First-principles data

Q: What does r2SCAN with HSE06 band edges give for Ge_i in GeS2O6 [P21/c] (growth conditions giving the lowest defect formation energy) (remark: further charges may be stable)?
A: The formation energy with Fermi level in mid gap is 3.72 eV.

Q: What does r2SCAN with HSE06 band edges give for Zr_Al in Al7BN8 [Cm] (Wyckoff 4b, (x, y, z) = (0.34, 0.24, 0.17))?
A: The emission width at 300 K (hole capture at charge 0) is 0.68 eV.

Q: What does r2SCAN meta-GGA give for neutral v_Ca in CaCTeO5 [Pbca] (Ca-rich)?
A: The defect formation energy is 11.28 eV.

Q: What does r2SCAN with HSE06 band edges give for F_O in vanadium pentoxide [Cc] (site 4a: 0.39 0.24 0.61) (remark: further charges may be stable)?
A: The zero phonon line (hole capture at charge 0) is 2.62 eV, the relaxation energy (hole capture at charge 0) is 0.70 eV, the mean phonon energy (hole capture at charge 0) is 97 meV, the lower bound on the Huang Rhys factor (hole capture at charge 0) is 7.2, the classical barrier to nonradiative capture (hole capture at charge 0) is 1.33 eV and the emission peak if radiative (hole capture at charge 0) is 1.93 eV.

Q: What does HSE06 hybrid DFT give for the B_C–Sc_Si center in 4H-silicon carbide (remark: B_C–Sc_Si can rearrange into a lower defect; shallow levels aren't counted)?
A: The lowest stable charge is -2 e.

Task: estimate the r2SCAN meta-GGA result for the (010) face of HZO [P21/c] (top layer 2 O, then HfZr, from the bulk band edges).
Answer: electron affinity 3.57 eV

Q: What does r2SCAN+rVV10 give for the (10-1) surface of C12H12Br2N2Zn [P-1] (ending in Br (out of H2Br2) over H (out of CH), H, ZnBr (out of ZnCBr), C (out of C2H), half a plane of C2H2, N, CH (out of C2H), N, C (out of ZnCBr), C (out of CH), CH3, CH, C, C2H, CH2, C, H2Br (out of H2Br2) and C, from the bulk band edges)?
A: The ionization energy is 8.27 eV.

Task: estimate the r2SCAN with HSE06 band edges result for Al_Mg in magnesium orthotellurate [R-3] (growth conditions giving the lowest defect formation energy) (remark: further charges may be stable).
Answer: formation energy with Fermi level in mid gap 0.63 eV

Task: estimate the r2SCAN+rVV10 result for BaCaBiI [R-3m].
Answer: layer electron affinity 3.44 eV, layer thickness between outermost nuclei 11.93 Å, layer strain when freed -2.0 %, layer spacing in the crystal 14.00 Å and shortest contact between layers 4.02 Å

Q: What does r2SCAN meta-GGA give for the (001) face of Rh2NiLa2 [Cmce] (top layer half a plane of La, then 2 Rh)?
A: The work function is 3.02 eV.

Q: What does r2SCAN with HSE06 band edges give for v_Ga in huntite-type neodymium gallium borate (remark: 4f levels left out)?
A: The transition level above valence band (-2/-3) is 2.57 eV and the transition level below conduction band (-2/-3) is 4.07 eV.

Task: estimate the r2SCAN meta-GGA result for the (011) face of PtPdSr [Imma] (top layer Pd, then Sr).
Answer: work function 2.95 eV

Q: What does r2SCAN meta-GGA give for the (100) face of AlCuSc2 [P4/mmm] (top layer half a plane of CuAl, then 2 Sc)?
A: The work function is 3.88 eV.

Q: What does r2SCAN+rVV10 with HSE06 band edges give for S_As in InAsS3 [Pnma]?
A: The zero phonon line (electron capture at charge 0) is 0.85 eV, the relaxation energy (electron capture at charge 0) is 0.34 eV, the mean phonon energy (electron capture at charge 0) is 27 meV, the lower bound on the Huang Rhys factor (electron capture at charge 0) is 12.8, the classical barrier to nonradiative capture (electron capture at charge 0) is 0.19 eV and the emission peak if radiative (electron capture at charge 0) is 0.51 eV.

Task: estimate the r2SCAN with HSE06 band edges result for Li_Sr in double perovskite TaInSr2O6.
Answer: unpaired electrons (charge +1) 0.00, unpaired electrons (charge 0) 1 and unpaired electrons (charge -1) 0.00

Task: estimate the r2SCAN meta-GGA result for the (101) face of FeLaGe3 [I4mm] (top layer La, then Ge).
Answer: work function 2.33 eV

Task: estimate the r2SCAN+rVV10 result for the (11-1) surface of Ag2GeTe3 [Cc] (ending in half a plane of Ag over Te).
Answer: work function 5.00 eV

Task: estimate the r2SCAN meta-GGA result for the dilute limit of P doping in PtNiSi2 [P21/m] (remark: it replaces Si).
Answer: heat of solution at saturation 0.78 eV and change of volume 0.2 Å³ per solute atom

Task: estimate the r2SCAN with HSE06 band edges result for Rh vacancy in ZrRhSb [F-43m].
Answer: transition level above valence band (-2/-3) 1.24 eV and transition level below conduction band (-2/-3) 0.30 eV

Q: What does r2SCAN+rVV10 give for the (110) face of Bi3Pr4 [I-43d] (top layer half a plane of Pr, then Bi)?
A: The work function is 2.84 eV.

Task: estimate the HSE06 hybrid DFT result for the (110) face of TaMg2N3 [C2/c] (top layer MgN, then Mg, from the bulk band edges).
Answer: ionization energy 4.69 eV

Q: What does r2SCAN meta-GGA give for the (011) surface of ScZr2N2 [Immm] (ending in Zr over N)?
A: The outer atoms move out from slab middle (Zr) is -0.10 Å.

Task: estimate the r2SCAN meta-GGA result for the (010) face of iridium diphosphide [P21/c] (top layer P, then Ir).
Answer: filled surface states above valence top 0.63 eV and tensile surface stress averaged over directions 0.5 N/m

Q: What does r2SCAN with HSE06 band edges give for Sb_Se in ruthenium diselenide [Pa-3] (growth conditions giving the lowest defect formation energy)?
A: The formation energy with Fermi level in mid gap is 1.42 eV.